Q: What does r2SCAN-D4/SMD//B3LYP-D4 give for hydrolytic cleavage of the silicon–oxygen bond of the SiO₂ model compound Si(OH)₃-OSiH₃ facilitated by aqueous HF (with 3 extra explicit water molecules and 1 M etchant, via an associative route) (remark: this method missed its lab check; in ωB97M-V/SMD it lies below a neighboring minimum, so is no barrier from that side)?
A: The relative free energy of the second transition structure (H transfer) at 25 °C, with the sum of the isolated reactants set to zero is 69.0 kJ mol⁻¹, the Gibbs energy ΔG of transition state 3 (hydrogen transfer step) with respect to infinitely separated reactants at 25 °C is 70.4 kJ mol⁻¹ and the ΔG(TS4) vs. separated reactants (Si–O cleavage, 25 °C) is 76.5 kJ mol⁻¹.

Task: estimate the a mean-field microkinetic model on rev-vdW-DF2 (worse than guessing on published processes) result for thermal ALD of Ru on Ru(0001) from Ru(dmpd)2, then NH3, then H2 (doses: 10 Pa for 2 s then 100 Pa for 10 s then 100 Pa for 10 s, with 5 s purges, dmpd: 2,4-dimethylpentadienyl) (remark: this model missed its lab check; the model has no sink for the precursor's carbon, so any that stays limits growth; no sign that the precursor is stable; rests on which adsorbates are assumed to crowd each other; the precursor may go on decomposing, so the real window may end far lower; the film may be impure).
Answer: highest temperature of the ALD window, scanned from 50 to 400 °C 400 °C

Q: What does r²SCAN give for an O atom (neighbours Ga at 1.87 Å (which has 4 O), Ga at 1.92 Å (5 O), Ga at 1.99 Å (6 O); 2.27 Å from the defect) at an O vacancy holding one H (charge 0; as H on metal; the missing O was bonded to 4 Ga; nearest metals Ga at 1.6 Å, Ga at 2.0 Å, Ga at 2.2 Å, Ga at 2.2 Å and Ga at 3.3 Å) in amorphous Ga2O3 (remark: not checked against measurements; a learned potential made the glass; it may ionize in a larger cell; this form is never the stable one in HSE06)?
A: The isotropic component of the ¹⁷O hyperfine tensor is -39.5 MHz, the smallest-magnitude principal value of the ¹⁷O hyperfine tensor is -30.3 MHz, the principal value of A(¹⁷O) with the second-largest magnitude is -30.9 MHz and the principal ¹⁷O HFCC (largest in magnitude) is -57.3 MHz.

Q: What does PBEsol on HSE06 geometries give for the vacancy–vacancy complex (Vac_O–Vac_In) in InGaZnO₄ (IGZO) (#10) (Ga and Zn ordered in rows, charge 0, spin 1/2, on the In site with 6 O at a mean 2.19 Å and the O site with 3 In and 1 Zn at a mean 2.12 Å, about Cs symmetry, nucleus: Ga with 5 O at 1.87 to 2.17 Å, 4.81 Å from the atom with the most spin, mean of 2 alike) (remark: the isotropic part lacks core polarization)?
A: The ⁶⁹Ga isotropic hyperfine coupling is -10.7 MHz and the Ga-69 dipolar hyperfine constant A_dip (A∥ = A_iso + 2A_dip) is 0.44 MHz.

Task: estimate the LAK + Boltzmann transport with a constant relaxation time result for BiPb₃Pt (#136) (relaxed using the r2SCAN functional) (remark: the same calculation in r2SCAN missed its lab check on Hall coefficients for a constant mean free path; without dispersion, so weakly bound layers or chains may lie too far apart; the mean Hall coefficient's sign depends on the scattering that is assumed).
Answer: ordinary Hall coefficient R_0 at 295 K in a weak field parallel to a (negative for electron-like carriers) -1.37 ×10⁻¹⁰ m³/C, ordinary weak-field Hall coefficient at 295 K with the field along the c axis (negative for electron-like carriers) -2.17 ×10⁻¹⁰ m³/C and orientationally averaged weak-field ordinary Hall coefficient at 295 K -1.64 ×10⁻¹⁰ m³/C

Task: estimate the LAK on r2SCAN geometries result for an O atom (bonded to 2 In and 2 Zn; 3.71 Å from the defect) at an O vacancy (charge 0; the missing O was bonded to 2 In and 1 Zn; nearest metals In at 1.7 Å, Zn at 1.7 Å, In at 1.8 Å, Zn at 3.4 Å and Zn at 3.5 Å) in amorphous In-Zn oxide (In:Zn = 1:1) (remark: such values missed their lab check; a learned potential made the glass).
Answer: ¹⁷O QCC (C_Q) -1.96 MHz

Task: estimate the r2SCAN+rVV10//rev-vdW-DF2 result for AlH(dmap) adsorbed on Al/Ni-terminated NiAl(110) (dmap: 1-dimethylamino-2-propoxide) (remark: the same calculation in rev-vdW-DF2 missed its lab check).
Answer: formation energy E_f with respect to solid aluminum and gaseous CH₄, H₂O, NH₃ and H₂ 1.95 eV

Q: What does r2SCAN on r2SCAN+rVV10 geometries give for the reaction Si-H + H2O → Si-OH + H2 of one molecule with one Si-H bond in hydrogenated amorphous silicon carbide (SiC:H) with 42% H (modelled as Si40C44H60) (at one 1.48 Å bond picked as typical, with the attacked Si bonded to H at 1.48, C at 1.87, C at 1.89 and C at 1.90 Å, and the leaving H to 1 Si) (remark: not checked against measurements; the glass is a bond-switching model)?
A: The pre-reactive complex energy relative to the separated reactants (free molecule and empty glass) is -0.14 eV.

Q: What does PBEsol ΔSCF on r2SCAN+rVV10 geometries give for a Cl atom (bonded to Mo; one of 2 alike) of intact adsorbed MoOCl4 on clean α-Al₂O₃(0001) (0.73 nm⁻² coverage) (remark: not checked against measurements; partly dissociated, with a bond stretched by over 18%; a bond of the surface opens; less sure, as electrons probably drifted into a level that the hole pulls down; a charge-transfer final state, so the main line may lie higher)?
A: The Cl 2p3/2 binding energy minus that of Cl bonded to Mo in gaseous MoOCl₄ is -1.68 eV.

Task: estimate the r²SCAN result for an In atom (bonded to 4 O; to 5 O without the defect; 2.71 Å from the defect) at an O vacancy (charge +2; the missing O was bonded to 3 In and 1 Zn; nearest metals Zn at 2.3 Å, In at 2.3 Å, In at 2.4 Å, In at 2.7 Å and Zn at 3.1 Å) in amorphous indium gallium zinc oxide with an atomic ratio of In:Ga:Zn = 10:1:1 (remark: not checked against measurements; a learned potential made the glass; without the cell's charged background, about 0.2 eV higher per unit of positive charge; with the core hole its sign may differ).
Answer: initial-state chemical shift of the In 1s binding energy from its mean in the defect-free film 0.93 eV and initial-state In 1s core-level binding energy shift relative to the same atom in the defect-free structure 0.57 eV

Q: What does ωB97X-D3(BJ) give for the entrance-channel complex of the gas-phase Ru(C₆H₆) + Si(OH)₄ → RuH(OSi(OH)₃)(C₆H₆) reaction (triplet; second reactant: a molecular model of a silanol, in a model with no Si-H; surface modeled: silica)?
A: The H–O separation for the bond that undergoes scission in the reaction is 0.96 Å, the Mayer bond order of the H–O bond broken in the reaction is 0.93, the Ru–H separation for the bond created by the reaction is 2.80 Å, the MBO of the Ru–H bond that forms in the reaction is 0.00, the Ru–O separation for the bond created by the reaction is 2.28 Å and the MBO of the Ru–O bond that forms in the reaction is 0.21.

Task: estimate the harmonic transition-state theory on optB88-vdW//rev-vdW-DF2 result for the dissociation of adsorbed NH₃ into adsorbed NH₂ and H on NH-precovered Mo(110) (7.1 NH per nm²) (supercell area of 1.12 nm²) (remark: the same calculation in rev-vdW-DF2 missed its lab check on clean surfaces' barriers; the layer has a lower arrangement that the search missed; counts from the reactant's rearranged layer; the search may have missed a lower arrangement of the layer).
Answer: log10(k_rev/s⁻¹) at 300 °C, per site at unit coverages 0.4

Task: estimate the PBE0-D3(BJ)//ωB97X-D3(BJ) result for the gas-phase ion-pair formation e⁻ + CoCp(CO)(PH3) → CoCp(PH3)⁻ + CO⁺ + e⁻ (remark: not checked against measurements; the double hybrid and the other functionals disagree).
Answer: thermodynamic threshold energy at 0 K 15.29 eV

Q: What does GGA-PBEsol give for 6-atom Mo cluster on clean Si(100), p(2×2) asymmetric-dimer reconstruction (lowest-lying isomer found, unreacted with the support) (remark: the same calculation in r2SCAN+rVV10 missed its lab check; an atom lies within the surface; may include a change of the surface itself; rests on an intact structure that is metastable against reacting with the surface; a cluster reacted with the surface in this method; the flat form isn't level)?
A: The binding energy per atom relative to isolated adatoms (positive = bound) is 0.36 eV, the energy to remove one atom from the cluster as an isolated adatom is 0.50 eV, the E_form per atom (vs. bulk metal) is 1.15 eV, the binding energy per atom relative to free atoms (positive = bound) is 5.97 eV and the energy to split into supported clusters of 3 and 3 atoms is 1.38 eV.

Q: What does optB88-vdW//r2SCAN+rVV10 give for the reaction Hf(OtBu)4 → Hf(OtBu)3* + OtBu* (Hf(OtBu)4 = tetrakis(tert-butoxo)hafnium) at a full inhibitor layer of acetylacetone (enol) (bound by Hacac → C5H7O2* + ½ H2; 2.7 per nm²), less one molecule per cell, on clean copper (111) surface (surface cell area 1.48 nm²) (remark: not checked against measurements; a product has no bond to the surface, and might desorb; includes a rearrangement of the surface; the inhibitors move aside, over an unknown barrier)?
A: The energy of the adsorbed products relative to the separated reactants is -2.16 eV.

Task: estimate the r²SCAN result for Pca2₁ ZrO₂ with 3.12% Sc on cation sites and 1.56% F on anion sites (fully relaxed, single Zr₃₁ScO₆₃F SQS) (remark: not checked against measurements).
Answer: isotropic aggregate bulk modulus, (K_V + K_R)/2 204 GPa and shear modulus (Voigt–Reuss–Hill average) 106 GPa